formula, case, functional, remark, "ΔEB(Zn 1s, initial state) with respect to the pristine-film Zn average [eV]", "Zn 1s binding energy shift in the initial-state approximation, relative to the same atom without the defect [eV]"
amorphous InGaZnO4 (a-InGaZnO4), "Zn atom (bonded to 4 O; 3.43 Å from the defect) at interstitial H (charge -1; as a hydroxyl; nearest metals Zn at 2.6 Å, Zn at 2.7 Å, In at 2.7 Å, Ga at 3.1 Å and Ga at 3.3 Å)", r²SCAN, "not checked against measurements; a learned potential made the glass; metals trap two of the electrons, and in HSE06 such forms are almost never as stable as charge +1; includes a lasting rearrangement of the glass; without the cell's charged background, about 0.2 eV higher per unit of positive charge; with the core hole its sign may differ", -0.26, 0.15